| Formula | System | Theory | Remark | (+3/+2) charge transition level above the VBM of In0.5Ga0.5As [eV] | (+3/+1) charge transition level above the VBM of In0.5Ga0.5As [eV] | (+2/+1) charge transition level above the VBM of In0.5Ga0.5As [eV] |
|---|---|---|---|---|---|---|
| near-interface As vacancy at Al2O3 on cation-terminated In0.5Ga0.5As(001) | in the In0.5Ga0.5As slab, 4.8 Å away from its lower cation-terminated (001) boundary with Al2O3 (interface no. 2), bonded neighbours 2 Ga and 2 In | TASK | one site in one model; one charge is only metastable; the same calculation in HSE06 missed its lab check | -0.21 | -0.54 | -0.87 |